Simulation summary

We ran DFT-r2SCAN on tetragonal Rb3O4F (space group I4/mmm, no. 139) and found that its formation energy is -1.30 eV/atom. When spinel TiS2 is calculated with SCAN (remark: doubtful: it includes the strain energy of another functional's geometry), the formation energy is -1.53 eV/atom. Experiment gives TiS2 (hexagonal, P-3m1) a formation enthalpy of -407.1 kJ/mol, or -1.406 eV/atom (298 K). When MgCd2BiClI2 (space group Pm) is calculated with DFT-PBEsol, the formation energy is -0.65 eV/atom. We ran vdW-DF-cx on tetragonal YZrC2 (space group P4/mmm, no. 123) and found that its formation energy is -0.55 eV/atom. We ran r2SCAN+D3(BJ)+SOC on trigonal ZrPt2S2Se4 (space group P3m1, no. 156) and found that its formation energy is -0.87 eV/atom. We ran DFT-PBEsol on monoclinic HfSi2Ge3N8 (space group C2/m, no. 12) and found that its formation energy is -0.58 eV/atom. When orthorhombic MoCu3 (space group Pmmn, no. 59) is calculated with DFT-HSE06, the formation energy is 0.49 eV/atom. We ran BLYP on tetragonal SrPtAl3 (space group I4mm, no. 107) and found that its formation energy is -0.87 eV/atom. We ran DFT-HSE06 on cubic SnS2 (space group Fd-3m, no. 227) and found that its formation energy is -0.43 eV/atom. Measurements on SnS2 (P-3m1) find a formation enthalpy of -154 kJ/mol (298 K). We ran DFT-r2SCAN on monoclinic LaZnAl (space group C2/m, no. 12) and found that its formation energy is -0.39 eV/atom. We ran WC on cubic MgLa2Zn (space group Fm-3m, no. 225) and found that its formation energy is -0.11 eV/atom. We ran r2SCAN+rVV10 on BaPbF6 (space group R-3m) and found that its formation energy is -2.99 eV/atom. We ran PET-OMat-S (machine-learned potential) on orthorhombic MoIr5 (space group Cmmm, no. 65) and found that its formation energy is -0.22 eV/atom. We ran r2SCAN+rVV10 on trigonal Hg6SSe4Te (space group P3m1, no. 156) and found that its formation energy is -0.20 eV/atom. When trigonal Ti3S2Se4 (space group P-3m1, no. 164) is calculated with r2SCAN+D3(BJ), the formation energy is -1.40 eV/atom. We ran PBEsol+D3(BJ) on tetragonal InGa3Sb4 (space group P-4m2, no. 115) and found that its formation energy is -0.03 eV/atom. When hexagonal KLiTe (space group P6_3/mmc, no. 194) is calculated with DFT (LDA), the formation energy is -1.07 eV/atom. When orthorhombic SnPtO4 (space group Cmmm, no. 65) is calculated with mBEEF, the formation energy is -1.23 eV/atom. When tetragonal AgZr2Al (space group P4/mmm, no. 123) is calculated with r2SCAN+rVV10 (remark: doubtful: it includes the strain energy of another functional's geometry), the formation energy is -0.29 eV/atom. We ran vdW-DF-cx on tetragonal MnCo2Pd (space group P4mm, no. 99) (remark: doubtful: it includes the strain energy of another functional's geometry) and found that its formation energy is 0.07 eV/atom. We ran rSCAN on tetragonal Sr4BaTe5 (space group I4/mmm, no. 139) (remark: doubtful: it includes the strain energy of another functional's geometry) and found that its formation energy is -2.02 eV/atom. We ran MS1 on tetragonal MgBePb2P4 (space group I-4, no. 82) and found that its formation energy is -0.10 eV/atom. When La2PdCu (space group Amm2) is calculated with DFT (LDA), the formation energy is -0.43 eV/atom. We ran DFT-r2SCAN on triclinic AgCuCdSnSe2S2 (space group P1, no. 1) and found that its formation energy is -0.46 eV/atom. When monoclinic ScTaO4 (space group C2/c, no. 15) is calculated with r2SCAN+D3(BJ)-ATM (remark: doubtful: it includes the strain energy of another functional's geometry), the formation energy is -3.46 eV/atom. When tetragonal YNiP2 (space group I-4m2, no. 119) is calculated with SOGGA11, the formation energy is -1.17 eV/atom. We ran r2SCAN+SOC on monoclinic Ta2W2Ru (space group C2/m, no. 12) and found that its formation energy is -0.08 eV/atom. We ran LAK on hexagonal Zr2Ag2GaAl (space group P-6m2, no. 187) (remark: doubtful: it includes the strain energy of another functional's geometry) and found that its formation energy is -0.19 eV/atom. When trigonal PbGe12Si3 (space group P3m1, no. 156) is calculated with SCAN, the formation energy is 0.08 eV/atom. When tetragonal Nb3P2 (space group P4/mbm, no. 127) is calculated with AM05 (remark: doubtful: it includes the strain energy of another functional's geometry), the formation energy is -0.88 eV/atom. When Ta2Fe2MoNi (space group C2/m) is calculated with PET-OMat-S (machine-learned potential), the formation energy is -0.13 eV/atom. When hexagonal Zr4GaSiC2 (space group P-6m2, no. 187) is calculated with DFT-r2SCAN, the formation energy is -0.87 eV/atom.